First-principles data

Compound & Space group & Case & Method & Remark & Result \\
\hline
monoclinic HfO$_{2}$ & - & $\mathrm{Sn_{Hf}}$–$\mathrm{H_{i}}$, charge 0, spin 1/2, about C1 symmetry, nucleus: O with 3 Hf at 2.12 to 2.22 Å and 1 Sn at 2.34 Å, 2.34 Å from the atom with the most spin & HSE06 & this charge is never the stable one & ¹⁷O isotropic hyperfine coupling constant -49.3 MHz; anisotropic part b of the ¹⁷O hyperfine interaction (A∥ = a$_{iso}$ + 2b) -8.18 MHz; electric quadrupole interaction constant eQV_zz/h of O-17 -0.73 MHz; quadrupolar asymmetry parameter η$_{Q}$ 0.78; spin-up minus spin-down electron count in the atom's Voronoi cell 0.064 electrons; s-projected spin magnetization within the atom's PAW sphere 0.006 electrons \\
α-quartz SiO$_{2}$ & - & $\mathrm{F_{O}}$–$\mathrm{Mg_{Si}}$, charge 0, spin 1/2, about C1 symmetry, nucleus: O with 1 Si at 1.57 Å and 1 Mg at 1.82 Å, 2.97 Å from the atom with the most spin & HSE06 & HSE06, which gave the structure, may spread the hole too far & ¹⁷O isotropic hyperfine coupling constant -5.12 MHz; anisotropic part b of the ¹⁷O hyperfine interaction (A∥ = a$_{iso}$ + 2b) -5.64 MHz; electric quadrupole interaction constant eQV_zz/h of O-17 -2.53 MHz; quadrupolar asymmetry parameter η$_{Q}$ 0.07; spin-up minus spin-down electron count in the atom's Voronoi cell 0.034 electrons; s-projected spin magnetization within the atom's PAW sphere 0.001 electrons \\
alpha-Al$_{2}$O$_{3}$ & - & $\mathrm{H_{i}}$–$\mathrm{H_{i}}$, charge +1, spin 1/2, about C1 symmetry, nucleus: O with 1 H at 1.06 Å and 4 Al at 1.91 to 2.15 Å, 2.14 Å from the atom with the most spin & DD-PBE0 on HSE06 geometries & this charge is never the stable one & ¹⁷O isotropic hyperfine coupling constant -51.3 MHz; anisotropic part b of the ¹⁷O hyperfine interaction (A∥ = a$_{iso}$ + 2b) -19.4 MHz; electric quadrupole interaction constant eQV_zz/h of O-17 -4.73 MHz; spin-up minus spin-down electron count in the atom's Voronoi cell 0.106 electrons \\
wurtzite ZnO & P6$_{3}$mc, No. 186 & $\mathrm{V_{Zn}}$ defect, charge 0, spin 1, about Cs symmetry, nucleus: O with 3 Zn at 1.89 to 1.90 Å, 3.51 Å from the atom with the most spin & PBEsol on HSE06 geometries & - & ¹⁷O isotropic hyperfine coupling constant -3.55 MHz; anisotropic part b of the ¹⁷O hyperfine interaction (A∥ = a$_{iso}$ + 2b) -7.74 MHz; electric quadrupole interaction constant eQV_zz/h of O-17 2.09 MHz; spin-up minus spin-down electron count in the atom's Voronoi cell 0.118 electrons \\